Computed values

Task: estimate the PBEsol result for Ge incorporated on the As sublattice in cristobalite-type BAsO4 (space group #82) (substitution level 1/5).
Answer: net spin moment of the cell 1 μB and largest spin moment on one atom 0.139 μB

Task: estimate the PBE+D3(BJ) result for a neutral S vacancy (site 2 of 3) in TiSnS3Se (space group #156) (24-atom simulation cell, +1.6% equibiaxial strain parallel to (0001)) (remark: doubtful: the moment doesn't fit the electron count, so bands are partly filled on this k-mesh).
Answer: net spin moment of the cell 1.87 μB and largest spin moment on one atom 0.431 μB

Q: What does r2SCAN give for a neutral Ti vacancy (site 1 of 2) in Ti3GeO8 (space group #10) (simulation box of 48 atoms) (remark: doubtful: the moment doesn't fit the electron count, so bands are partly filled on this k-mesh)?
A: The net spin moment of the cell is 2.948 μB and the largest spin moment on one atom is 0.669 μB.

Q: What does PBEsol give for Al substituting for Pt in a sheet of PtS2 (25% Al) (remark: doubtful: the moment doesn't fit the electron count, so bands are partly filled on this k-mesh)?
A: The net spin moment of the cell is 0.503 μB and the largest spin moment on one atom is 0.043 μB.

Task: estimate the PBEsol result for As incorporated on the Te sublattice in TiRuTe (space group #216) (substitution level 1/8) (remark: doubtful).
Answer: net spin moment of the cell 0.306 μB and largest spin moment on one atom 0.035 μB

Task: estimate the PBE result for a neutral Ca vacancy in Ca2Pt3O8 (space group #166) (simulation box of 26 atoms) (remark: doubtful: the moment doesn't fit the electron count, so bands are partly filled on this k-mesh).
Answer: net spin moment of the cell 0.966 μB and largest spin moment on one atom 0.133 μB

Q: What does LDA give for a neutral Ga vacancy (next to 3 As and 1 P) in CuPt-ordered GaP0.5As0.5 (space group #160) (simulation box of 28 atoms) (remark: doubtful)?
A: The net spin moment of the cell is 0.000 μB and the largest spin moment on one atom is 0.000 μB.

Task: estimate the PBEsol result for a neutral H interstitial in Al2PAs (space group Pmn21) (32-atom cell) (remark: doubtful).
Answer: net spin moment of the cell 0.108 μB and largest spin moment on one atom 0.003 μB

Task: estimate the PBE result for Sb substituting for S in sulvanite-type Cu3TaS4 (space group P-43m) (1 in 16) (remark: doubtful: the moment doesn't fit the electron count, so bands are partly filled on this k-mesh).
Answer: net spin moment of the cell 0.531 μB and largest spin moment on one atom 0.062 μB

Task: estimate the r2SCAN result for a neutral Li interstitial in TiO2-II (simulation box of 24 atoms).
Answer: net spin moment of the cell 1 μB and largest spin moment on one atom 0.145 μB

Q: What does LDA give for N substituting for Si in diamond cubic Si (space group Fd-3m) (1 in 32) (remark: doubtful)?
A: The net spin moment of the cell is 0.321 μB and the largest spin moment on one atom is 0.016 μB.

Q: What does RPBE give for Zn incorporated on the Ga sublattice in ScCu2GaO4 (space group #164) (substitution level 1/4)?
A: The net spin moment of the cell is 0.994 μB and the largest spin moment on one atom is 0.102 μB.

Q: What does PBE+D3(BJ) give for As incorporated on the Te sublattice in InTe (space group #194) (substitution level 1/16) (remark: doubtful: the moment doesn't fit the electron count, so bands are partly filled on this k-mesh)?
A: The net spin moment of the cell is 0.535 μB and the largest spin moment on one atom is 0.037 μB.

Q: What does r2SCAN+D3(BJ) give for a neutral In vacancy in InGa2P3 (space group #186) (simulation box of 36 atoms) (remark: doubtful)?
A: The net spin moment of the cell is 1.027 μB.

Task: estimate the r2SCAN result for a neutral Sn vacancy in SnSi2O6 (space group #5) (simulation box of 36 atoms).
Answer: net spin moment of the cell 4 μB and largest spin moment on one atom 0.726 μB

Task: estimate the PBEsol result for Pb incorporated on the Na sublattice (7-fold site) in Na4MnFeCl8 (space group #10) (dopant: Pb, 25%) (remark: doubtful: the moment doesn't fit the electron count, so bands are partly filled on this k-mesh).
Answer: net spin moment of the cell 8.571 μB and largest spin moment on one atom 4.228 μB

Task: estimate the r2SCAN result for a neutral Cd vacancy in wurtzite CdO (space group P63mc) (36-atom cell).
Answer: net spin moment of the cell 2 μB and largest spin moment on one atom 0.307 μB

Task: estimate the HSE06 result for Mn incorporated on the Ti sublattice (site 1 of 2) in Ti3CN2 (space group #12) (substitution level 1/15).
Answer: net spin moment of the cell 3.366 μB and largest spin moment on one atom 3.132 μB

Task: estimate the PBEsol result for Mo substituting for W in MnWO4 (space group P2/c) (1 in 4).
Answer: net spin moment of the cell 20 μB and largest spin moment on one atom 4.273 μB

Task: estimate the r2SCAN+rVV10 result for N substituting for C in C (space group Fmmm) (1 in 48) (remark: doubtful).
Answer: net spin moment of the cell 0.259 μB and largest spin moment on one atom 0.018 μB

Task: estimate the rev-vdW-DF2 result for Nb substituting for W (next to 6 O) in WOSe (space group P-6m2) (25% Nb) (remark: doubtful).
Answer: net spin moment of the cell 0.433 μB and largest spin moment on one atom 0.222 μB

Q: What does HSE06+D3(BJ)-ATM give for Lu substituting for Ca in CsCaCl3 (space group Cmmm) (under -1.5% of biaxial strain in the (110) plane (on the ordered crystal's own axes), 1 in 6) (remark: doubtful)?
A: The net spin moment of the cell is 0.996 μB.

Q: What does r2SCAN give for As incorporated on the Se sublattice (next to 3 Cd and 1 Zn) in ordered Cd0.5Zn0.5Se (space group #156) (substitution level 1/18)?
A: The net spin moment of the cell is 1 μB and the largest spin moment on one atom is 0.227 μB.

Q: What does rev-vdW-DF2 give for a neutral N vacancy (site 1 of 4) in ScAl5N6 (space group #146) (simulation box of 24 atoms) (remark: doubtful: the moment doesn't fit the electron count, so bands are partly filled on this k-mesh)?
A: The net spin moment of the cell is 0.872 μB and the largest spin moment on one atom is 0.048 μB.

Q: What does PBEsol give for a neutral Bi vacancy (site 1 of 2) in a sheet of Bi2InSbTe6 (simulation box of 20 atoms) (remark: doubtful)?
A: The net spin moment of the cell is 0.312 μB and the largest spin moment on one atom is 0.029 μB.

Q: What does LDA give for N substituting for O (2-fold site) in kalsilite (KAlSiO4) (space group P63) (12.5% N)?
A: The net spin moment of the cell is 1 μB and the largest spin moment on one atom is 0.649 μB.

Task: estimate the PBEsol result for Sb incorporated on the Si sublattice (site 2 of 2) in SiO2 (space group #4) (substitution level 1/12).
Answer: net spin moment of the cell 1.001 μB and largest spin moment on one atom 0.215 μB

Q: What does PBEsol give for Sb substituting for Ti in TiSiC2 (space group P63mc) (12.5% Sb) (remark: doubtful)?
A: The net spin moment of the cell is 0.359 μB and the largest spin moment on one atom is 0.046 μB.

Task: estimate the PBE+D3(BJ) result for Sb incorporated on the Se sublattice (site 2 of 4) in ordered In0.75Ga0.25Se (space group #156) (substitution level 1/16) (remark: doubtful).
Answer: net spin moment of the cell 0.316 μB and largest spin moment on one atom 0.026 μB

Q: What does PBEsol give for Hf substituting for Y in YAlO3 (space group R32) (1 in 8)?
A: The net spin moment of the cell is 0.998 μB and the largest spin moment on one atom is 0.394 μB.

Task: estimate the PBEsol result for Ti incorporated on the Ta sublattice in K2TaNbO6 (space group #6) (substitution level 1/4) (remark: doubtful).
Answer: net spin moment of the cell 0.359 μB and largest spin moment on one atom 0.036 μB

Task: estimate the PBE+D3(BJ) result for a neutral W vacancy in WSSe (space group P-3m1) (24-atom cell) (remark: doubtful: the moment doesn't fit the electron count, so bands are partly filled on this k-mesh).
Answer: net spin moment of the cell 1.125 μB and largest spin moment on one atom 0.161 μB